Computed values

With at 0 K, r²SCAN, we obtain for RbY2BiAl2Ti2O12 (space group Cm) a largest linear electro-optic coefficient at constant strain of 19.87 pm/V, a constant-strain EO figure of merit n³r in the most favorable direction of 232.3 pm/V and a highest ratio of constant-strain n³r to relative permittivity along the field of 5.93 pm/V.
Calculations on Mg2ScAsSe2 (space group P3m1, #156) with r²SCAN with independent particles and G0W0's gap, where absorption reaches 1 per μm (remark: by direct transitions alone, 0.93 eV above the indirect gap) yield an absorption onset (α = 1 μm⁻¹) of 2.76 eV.
With AMSET without the carriers' screening of phonons (r²SCAN's bands fitted to HSE06's, with spin-orbit coupling), we obtain for Li2CdCl4 (space group P4122, #91) (temperature: 600, bands: hse06, carriers: electrons, doping: 19) an AMSET-calculated electron mobility μe at 600 K of 6 cm² V⁻¹ s⁻¹, a μe (AMSET, 600 K, second-best axis) of 6 cm² V⁻¹ s⁻¹, a POP share of the total electron scattering rate at 600 K (pure crystal) of 99 %, a polar optical phonon scattering rate of electrons in the pure crystal at 600 K of 519.2 per ps, an electron mobility at n = 10¹⁹ cm⁻³ and 600 K (AMSET) of 5 cm² V⁻¹ s⁻¹ and an electrical conductivity σ calculated with AMSET for 10¹⁹ cm⁻³ electron doping at 600 K of 9 S/cm.
With HSE06 with spin-orbit coupling, we obtain for LaBi2Te4I (space group R3m, #160) a proportion of conduction band edge spin polarization along one axis, HSE06 hybrid functional of 50 %, a CBM spin splitting (HSE06) of 271 meV, a HSE06 band-gap energy (SOC included) of 0.26 eV, a HSE06 VB-edge uniaxial spin fraction of 50 %, a VB-edge spin splitting Δv from HSE06 of 155 meV and a HSE06 k-linear spin-splitting coefficient at the VBM of 1.91 eV Å.
With HSE, we obtain for Ba2SrWO6 (space group R-3) a volume of 15.8 Å3/atom.
With r²SCAN, we obtain for apatite-type Pb3Y2Si3O12 a bulk modulus B of 80 GPa.
With HSE, we obtain for NbPO2N2 (space group I41md, #109) a volume of 10.2 Å3/atom.
With phonons alone in r²SCAN, at 300 K, we obtain for Cu7Zn2Al (space group Amm2, #38) a r2SCAN electron mean free path at 300 K, including any spin-orbit correction of 20.6 nm and a phonon-limited electrical resistivity at 300 K of 4.41 μΩ·cm.
With Boltzmann equation in r²SCAN, we obtain for Li2AuTaTe4 (space group P-42m, #111) (temperature: 300) an isotropic average of the lattice thermal conductivity tensor at 300 K (Boltzmann transport, r2SCAN meta-GGA) of 2.13 W m⁻¹ K⁻¹, a κ_lat along the lowest-conductivity axis (T = 300 K, BTE, r²SCAN) of 1.39 W m⁻¹ K⁻¹, a κph anisotropy ratio (max/min, 300 K, r2SCAN-BTE) of 2.62, a r2SCAN average phonon linewidth-to-frequency ratio at 300 K of 2.9 % and a ratio of coherence conductivity κc to total lattice thermal conductivity κL at 300 K (BTE with the r2SCAN functional) of 1.96 %.
With r²SCAN, we obtain for Ba4ZnGa12Ge4P6 (space group I-43m) a magnetic moment of 0.00 μ_B/atom.
With r²SCAN, we obtain for a (111)-oriented surface of PbBi2Si3O9(TeO3) (space group P213, #198) a surface energy of 1.02 J m⁻².
Calculations on CaMg2P2 (space group P-3m1, #164) with HSE yield a magnetic moment of 0.00 μ_B/atom.
With r²SCAN, we obtain for Sr2Ga2O5 (space group Ima2) a shear modulus of elasticity of 58 GPa and an elastic modulus of 151 GPa.
Calculations on CoNiP4 (space group C2/m, #12) (NM calculation) with r²SCAN yield a theoretical density of 5.00 g/cc, a cohesive energy per atom of 4.29 eV atom⁻¹ and a DOS at the Fermi level of 0.175 per eV per atom.
Calculations on a (100)-oriented surface of CaV4O11 (space group C2/m, #12) with r²SCAN yield an ionization potential (IP) of 8.70 eV.
Calculations on Sr2LaNb4SbO8 (space group P21/m) with HSE yield a calculated bandgap of 0.34 eV.
With r²SCAN, we obtain for Co4RuBe20Al4Si (space group R3m, #160) a magnetic moment of 0.00 μ_B/atom.
With HSE, we obtain for LaSmO2Te (space group P3m1, #156) (remark: 4f levels left out) a calculated bandgap of 1.83 eV.
Calculations on GeSbSe (space group Pnna, #52) (temperature: 600, bands: hse06, doping: 19) with r²SCAN's bands fitted to HSE06's (with spin-orbit coupling) yield a bandgap of the input band structure (HSE06 with spin-orbit coupling, negative if the bands overlap) of 1.41 eV.
With HSE06+D3, we obtain for ordered Cd0.5Zn0.5Te0.5Se0.5 (space group R3m, #160) a calculated bandgap of 1.72 eV.
Calculations on PmMgIr (space group P21/m, #11) with r²SCAN (remark: 4f moments left out) yield a magnetic moment of 0.00 μ_B/atom.
With r²SCAN, we obtain for a (10-11)-oriented surface of CaNd3Te4 (space group R-3m, #166) a surface energy of 0.66 J m⁻².
With r²SCAN+rVV10, we obtain for KTlIn2TeSe3 (space group P4/mbm, #127) a lattice contribution to the thermal conductivity along a at 300 K (Boltzmann transport, r2SCAN functional) of 0.49 W m⁻¹ K⁻¹, a lattice thermal conductivity along the b axis at 300 K (BTE, r2SCAN) of 0.49 W m⁻¹ K⁻¹, a κL along c at 300 K (r2SCAN-BTE) of 0.75 W m⁻¹ K⁻¹, a phonon mean free path at which the normalized cumulative κL reaches 0.5 (BTE with r2SCAN, T = 300 K) of 11.9 nm, an average LTC at 300 K excluding isotope scattering, from r2SCAN Boltzmann transport calculations of 0.59 W m⁻¹ K⁻¹ and a fractional four-phonon contribution to the inverse lifetime of heat-carrying phonons at 300 K from Boltzmann transport theory at the r2SCAN level of 19.0 %.
Calculations on PdP3 (space group Im-3) (spin-orbit: if heavy) with r²SCAN yield a logarithmic average phonon frequency ω_log in r2SCAN, including any spin-orbit correction of 29.4 meV, an intrinsic London penetration depth from r²SCAN, with any correction for spin-orbit coupling of 100 nm, an intrinsic coherence length ξ0 of 36 nm, a relative spread of the superconducting gap over the Fermi surface (r2SCAN, with any SOC correction) of 42 % and an electron–phonon coupling constant times mean square phonon energy (r2SCAN, including any spin–orbit correction) of 847 meV².